{"formula": "adlayer of atomic O on Al-terminated D023-ZrAl3(110)", "case": "surface cell area 1.47 nm²", "xc": "r²SCAN+rVV10//rev-vdW-DF2", "remark": "not checked against measurements; the surface itself rearranges; at best metastable in rev-vdW-DF2; lies above a mixture of thinner and denser layers in rev-vdW-DF2", "adsorbate formation energy averaged over the layer, 10.2 nm⁻², with the chemical potential set by O2(g) [eV]": -4.53, "adsorbate formation energy averaged over the layer, 14.3 nm⁻², with the chemical potential set by O2(g) [eV]": -4.58}
{"formula": "homoepitaxial Ir adatom layer on Ir(100)", "case": "surface cell area 1.19 nm²", "xc": "rev-vdW-DF2", "remark": "not checked against measurements; lies above a mixture of thinner and denser layers in rev-vdW-DF2", "mean formation energy per adsorbate at 2.5 per nm², against Ir(s) [eV]": 0.44, "mean formation energy per adsorbate at 5.0 per nm², against Ir(s) [eV]": 0.32, "mean formation energy per adsorbate at 7.6 per nm², against Ir(s) [eV]": 0.22, "mean formation energy per adsorbate at 10.1 per nm², against Ir(s) [eV]": 0.12}
{"formula": "adlayer of NiCp on Al-terminated Ni2Al3(10-11)", "case": "surface cell area 1.21 nm²", "xc": "r²SCAN+rVV10//rev-vdW-DF2", "remark": "not checked against measurements; a forced packing, past saturation", "mean formation energy per adsorbate at 5.0 per nm², against Ni(s), CH4(g) and H2(g) [eV]": 5.88}
{"formula": "adlayer of Cp on Si/Ti-terminated C54-TiSi2(131) (axes a < b < c)", "case": "surface cell area 1.84 nm²", "xc": "r²SCAN+rVV10//rev-vdW-DF2", "remark": "not checked against measurements", "average formation energy per adsorbed species at 0.5 per square nanometre, relative to CH4 and H2 in the gas phase [eV]": 4.55, "average formation energy per adsorbed species at 1.1 per square nanometre, relative to CH4 and H2 in the gas phase [eV]": 4.55, "average formation energy per adsorbed species at 1.6 per square nanometre, relative to CH4 and H2 in the gas phase [eV]": 4.61, "average formation energy per adsorbed species at 2.2 per square nanometre, relative to CH4 and H2 in the gas phase [eV]": 4.77, "average formation energy per adsorbed species at 2.7 per square nanometre, relative to CH4 and H2 in the gas phase [eV]": 5.06, "average formation energy per adsorbed species at 3.3 per square nanometre, relative to CH4 and H2 in the gas phase [eV]": 5.30}
{"formula": "adlayer of atomic N on Al/Cu-terminated η2-CuAl(001) (axes b < c < a)", "case": "surface cell area 1.23 nm²", "xc": "r²SCAN+rVV10//rev-vdW-DF2", "remark": "not checked against measurements", "adsorbate formation energy averaged over the layer, 0.8 nm⁻², with the chemical potential set by N2(g) [eV]": -0.55}
{"formula": "C adatom overlayer on Rh(100)", "case": "surface cell area 1.16 nm²", "xc": "RPBE//rev-vdW-DF2", "remark": "the surface itself rearranges; the thin slab's top layer has slid", "average formation energy per adsorbed species at 13.8 per square nanometre, relative to CH4 and H2 in the gas phase [eV]": 1.74, "average formation energy per adsorbed species at 17.2 per square nanometre, relative to CH4 and H2 in the gas phase [eV]": 1.90}
{"formula": "adlayer of CuCp on Al/Cu-terminated θ-CuAl2(101)", "case": "surface cell area 1.88 nm²", "xc": "optB88-vdW//rev-vdW-DF2", "remark": "not checked against measurements; at best metastable in rev-vdW-DF2", "mean formation energy per adsorbate at 1.6 per nm², against Cu(s), CH4(g) and H2(g) [eV]": 5.21, "mean formation energy per adsorbate at 2.1 per nm², against Cu(s), CH4(g) and H2(g) [eV]": 5.23, "mean formation energy per adsorbate at 3.7 per nm², against Cu(s), CH4(g) and H2(g) [eV]": 5.42}
{"formula": "Cp adsorbates on NiAl(100) with Al termination", "case": "surface cell area 1.0 nm²", "xc": "rev-vdW-DF2", "remark": "not checked against measurements; a forced packing, past saturation", "average formation energy per adsorbed species at 5.0 per square nanometre, relative to CH4 and H2 in the gas phase [eV]": 5.18, "average formation energy per adsorbed species at 6.0 per square nanometre, relative to CH4 and H2 in the gas phase [eV]": 5.67}
{"formula": "adlayer of MoCp on Si-terminated Mo5Si3(110)", "case": "surface cell area 1.01 nm²", "xc": "optB88-vdW//rev-vdW-DF2", "remark": "not checked against measurements; at best metastable in rev-vdW-DF2; a forced packing, past saturation; the program warned about an electronic state", "mean formation energy per adsorbate at 6.0 per nm², against Mo(s), CH4(g) and H2(g) [eV]": 6.38}